DFT results

tetragonal CrMo$_{2}$NbN$_{2}$ (space group P4mm)
functional: GGA-PBEsol
calculated band gap: 0.00 eV

YNbSn (space group P4/nmm), (100) surface, 10.4 Å film
functional: rev-vdW-DF2
calculated band gap: 0.00 eV

Pd6SnTe2 (space group I4mm), (100) surface, 8.0 Å film
functional: HSE12s
calculated band gap: 0.00 eV

CoPtGe, thin film exposing the (010) face, about 9 Å thick (on the ordered crystal's own axes), with Ir for the outermost Co
functional: r2SCAN meta-GGA
calculated band gap: 0.00 eV